Simulation summary

Q: What does r2SCAN give for the (20-1) surface of Ti2MoC2 (C2/m)?
A: The WF is 3.96 eV.